According to DFT-HSE06, a Si atom (bonded to 4 N at 1.66 to 1.85 Å; 2.8 Å from the defect's centre; 4.5 Å into the amorphous Si3N4 from the other interface) at a Si dangling bond (backed by three N) with Sb in place of the Si (charge +1; spin moment 1 μB; 6.7 Å into the amorphous Si3N4 from the interface) in a stack of SiO2 on Si3N4 (remark: one small model of the interface) has a ground-state IAO charge of Si of 1.44 e.

At the DFT-HSE06 level, a Si atom (bonded to 3 O at 1.62 to 1.64 Å and 1 Si at 2.39 Å; 1.5 Å from the defect's centre; 1.3 Å into the amorphous SiO2 from the interface) at an O vacancy (charge 0; 2.7 Å into the amorphous SiO2 from the interface) in a stack of SiO2 on Si(001) under 1.5% biaxial compression (remark: one small model of the interface) shows a ground-state IAO charge of Si of 1.38 e.

At the DFT-HSE06 level, a Si atom (bonded to 3 O at 1.55 to 1.58 Å; 1.9 Å from the defect's centre; 5.2 Å into the amorphous SiO2 from the interface) at an O vacancy (charge +2; 5.8 Å into the amorphous SiO2 from the interface) in a stack of Hf0.5Zr0.5O2 (orthorhombic, (100) orientation) on SiO2 (amorphous) (remark: one small model of the interface; the alloy is an ordered stand-in) shows a ground-state IAO charge of Si of 1.87 e.